Computed values

With LAK on r²SCAN geometries, we obtain for an O atom (bonded to 2 In and 1 Zn; 3.39 Å from the defect) at an O vacancy (charge 0; the missing O was bonded to 2 In and 1 Ga; nearest metals In at 1.7 Å, Ga at 1.7 Å, In at 1.8 Å, Zn at 3.4 Å and In at 3.8 Å) in amorphous InGaZnO4 of low density (4.75 g/cm³) (remark: such values missed their lab check; a learned potential made the glass) a quadrupole coupling C_Q of ¹⁷O of 4.91 MHz.